Within HSE, a platinum substitutional on silicon in 4H-SiC [P6_3mc, #186] (4H polytype, charge -2, spin 1, on the hexagonal site of Si, about C3v symmetry, nucleus: C with 3 Si at 1.82 to 1.83 Å and 1 Pt at 2.09 Å, 2.09 Å from the atom with the most spin, mean of 3 alike) (remark: the ground state is unsure) is found to have a principal ¹³C hyperfine value (smallest in size) of 2.69 MHz, a principal ¹³C hyperfine value (middle in size) of 6.03 MHz, a principal ¹³C hyperfine value (largest in size) of 28.5 MHz and a core-polarization part of the isotropic ¹³C hyperfine coupling of -10.7 MHz.

Aluminum at a substitutional site paired with a carbon self-interstitial in diamond (C) (charge 0, spin 1/2, about C1 symmetry, nucleus: C with 4 C at 1.52 to 1.56 Å, 2.26 Å from the atom with the most spin) was studied in HSE, where its principal ¹³C hyperfine value (smallest in size) equals 35.8 MHz, its principal ¹³C hyperfine value (middle in size) equals 36.6 MHz, its principal ¹³C hyperfine value (largest in size) equals 48.0 MHz and its core-polarization part of the isotropic ¹³C hyperfine coupling equals -2.96 MHz.